{"formula": "amorphous Al2O3 bearing 7.2 OH groups per square nanometer", "case": "surface Al atom (bonded to 5 O, and to O of the adsorbate; 2.0 Å below the adsorbate-free surface's top heavy atom) beside intact adsorbed HCHO, adsorption density 0.90 nm⁻²", "xc": "PBEsol ΔSCF on r2SCAN+rVV10 geometries", "remark": "one small patch, and a learned potential made the glass; the surface is metastable, as it has a lower form; at best metastable, as a reacted form is lower", "ΔEB(Al 2p3/2) relative to the substrate line [eV]": 0.70}
{"formula": "bare AlN(10-10) surface", "case": "surface Al atom (bonded to 3 N, and to Cl of the adsorbate; level with the adsorbate-free surface's top heavy atom; one of 2 alike) beside intact adsorbed AlCl3, adsorption density 1.08 nm⁻²", "xc": "r2SCAN ΔSCF on r2SCAN+rVV10 geometries", "remark": "its lab check passed, but had no case like this; at best metastable, as a reacted form is lower", "ΔEB(Al 2p3/2) relative to the substrate line [eV]": 0.50, "initial-state component of the Al 2p3/2 binding energy shift with respect to the substrate line [eV]": 0.37, "final-state term of ΔEB(Al 2p3/2) relative to the substrate peak [eV]": 0.13}
{"formula": "bare NiAl(110) surface", "case": "surface Al atom (bonded to 6 Ni and 3 Al, and to F of the adsorbate; 0.1 Å above the adsorbate-free surface's top heavy atom) beside reacted CF2 (split into CF (on Al and Ni) and F (on Al)), adsorption density 1.08 nm⁻²", "xc": "r2SCAN ΔSCF on r2SCAN+rVV10 geometries", "remark": "its lab check passed, but had no case like this; other products may be lower", "ΔEB(Al 2p3/2) relative to the substrate line [eV]": 0.48, "initial-state component of the Al 2p3/2 binding energy shift with respect to the substrate line [eV]": 0.62, "final-state term of ΔEB(Al 2p3/2) relative to the substrate peak [eV]": -0.14}
{"formula": "bare RuAl(110) surface", "case": "surface Al atom (bonded to 6 Ru and 4 Al, and to Ru of the adsorbate; 0.3 Å below the adsorbate-free surface's top heavy atom) beside intact adsorbed (benzene)(1,3-cyclohexadiene)ruthenium, adsorption density 1.00 nm⁻²", "xc": "PBEsol ΔSCF on r2SCAN+rVV10 geometries", "remark": "its lab check passed, but had no case like this; partly dissociated, with a bond stretched by over 18%; at best metastable, as a reacted form is lower", "ΔEB(Al 2p3/2) relative to the substrate line [eV]": -0.13}
{"formula": "amorphous SiO2 bearing 4.1 OH groups per square nanometer", "case": "Al atom (bonded to O and 2 C, and to O of the surface) of intact adsorbed AlMe2(OiPr), adsorption density 0.69 nm⁻²", "xc": "r2SCAN ΔSCF on r2SCAN+rVV10 geometries", "remark": "not checked against measurements; one small patch, and a learned potential made the glass; the surface is metastable, as it has a lower form; at best metastable, as a reacted form is lower", "ΔEb(Al 2p3/2) relative to the Al site with bonds to O and 2 C in an isolated Me2Al(OiPr) molecule [eV]": -0.26, "initial-state part of the Al 2p3/2 shift (relative to Al bonded to O and 2 C in gaseous AlMe2(OiPr)) [eV]": 0.50, "final-state (screening) part of the Al 2p3/2 shift (relative to Al bonded to O and 2 C in gaseous AlMe2(OiPr)) [eV]": -0.76}